With HSE06, we obtain for a (100) slab of ScPtIn2 (space group I4/mmm) (thickness t = 4.5 Å) a calculated energy gap of 0.00 eV. With r2SCAN, we obtain for an I_{Cl} center in BaBi4O6Cl2 (space group I4/mmm) (1 in every 4 substituted) a density of states within about 0.4 eV of the Fermi energy of 0.129 states/eV per atom. With r2SCAN+rVV10, we obtain for a neutral V_{O} center (site 1 of 3) in Ni2P2O7 (space group C2/m) (simulation box of 33 atoms) (remark: not the ground state) a net spin magnetic moment per cell of 12 Bohr magnetons and a largest single-site spin moment (m_max) of 1.736 Bohr magnetons. Calculations on a Si_{Ga} center in Rh2Ga2Ge (space group P-3m1) (1 in every 12 substituted) with PET-MAD-S 1.6 (machine-learned potential) yield a substitutional energy of 0.05 eV. Calculations on RhNi2Zn3 (space group P4/mmm) with PBEsol yield a V/N of 12.0 Å³/atom. With LDA, we obtain for a (010)-cut slab of MoCr (around 11 Å thick, {110} surface in the parent cubic setting, substitutional Ti on the outermost Cr sites) a density of states within about 0.2 eV of the Fermi energy of 0.880 states/eV per atom. With PBEsol, we obtain for a neutral Li_{i} center in K2LiSb (space group Cmcm) (simulation box of 32 atoms) (remark: doubtful) a net spin magnetic moment per cell of 0.500 Bohr magnetons and a largest single-site spin moment (m_max) of 0.031 Bohr magnetons. With HSE06, we obtain for a (100) slab of Mn2ZrGe2 (space group I4/mmm) (thickness t = 5.6 Å) a calculated energy gap of 0.00 eV. Calculations on Te substituting for Zn in wurtzite ZnO (space group P63mc) (1 in 18) with DD-r2SCANH yield a calculated gap between the highest occupied and lowest unoccupied levels of 2.014 eV. Calculations on a Ta_{Hf} center in ordered Hf0.5Ti1.5Al (space group P-3m1) (1 in every 6 substituted) with r2SCAN yield a substitutional energy of 0.13 eV. With LDA, we obtain for a (110) slab of IrRh2Pt (space group P4/mmm) (thickness t = 3.8 Å) a density of states within about 0.2 eV of the Fermi energy of 2.015 states/eV per atom. Calculations on CoPt6Ni5 (space group P4/mmm) with r2SCAN yield a lattice parameter a of 3.828 angstrom and a lattice parameter c of 10.79 angstrom. With HSE06, we obtain for the (100) surface of Ga2BN2P (space group Imm2) (6.4 Å film) a calculated energy gap of 2.72 eV. Calculations on Pd substituting for Pt in PtZn3 (space group I4/mmm) (1 in 9) with r2SCAN+SOC yield a density of states within about 0.4 eV of the Fermi energy of 0.218 states/eV per atom. Calculations on ordered Sn0.5Si0.5Ge2C (space group Pm) with GFN1-xTB (tight binding) (remark: doubtful: the cell and its end members may not have kept one structure) yield a mixing energy relative to SnSi5C2 and SnGe5C2 in the Pmm2 structure of -83.17 meV/atom. With r2SCAN, we obtain for a neutral Au vacancy (site 6 of 7) in PdAu14In (space group Amm2) (32-atom cell) an average outward displacement of the defect's nearest neighbors of -0.051 angstrom and a maximum host-atom displacement of 0.082 angstrom. With r2SCAN, we obtain for a neutral V_{Cs} center in Cs2UO2Cl4 (space group C2/m) (relative to the pure elements, supercell of 36 atoms) (remark: doubtful: it includes the strain energy of another functional's geometry) a defect formation energy of 6.05 eV. Calculations on a (100) slab of Y2HfRh2 (space group P4/mbm) (thickness t = 13.9 Å) with r2SCAN yield a calculated energy gap of 0.00 eV. Calculations on a neutral V_{Mg} center in MgY2ScC (space group P4/mmm) (relative to the pure elements, supercell of 40 atoms) with PBEsol yield a defect formation energy of 1.56 eV. With PBEsol, we obtain for La3Ni3Ge2 (space group Cmcm) a V/N of 21.3 Å³/atom. With HSE06, we obtain for 1T-HfTe2 (space group P-3m1) a density of states within about 0.4 eV of the Fermi energy of 0.126 states/eV per atom. Calculations on a (101) slab of YScAs (space group P4/nmm) (thickness t = 7.2 Å) with r2SCAN yield a surface formation energy of 1.58 J m⁻². Calculations on ordered Ga0.25Al0.75As0.5Sb0.5 (space group P-4m2) with vdW-DF-cx yield a calculated largest spacing between adjacent energy levels near the Fermi level of 0.776 eV and a calculated gap between the highest occupied and lowest unoccupied levels of 0.776 eV. Calculations on Ca2Pd3Au (space group R-3m) with HSE06 yield a density of states within about 0.4 eV of the Fermi energy of 0.311 states/eV per atom.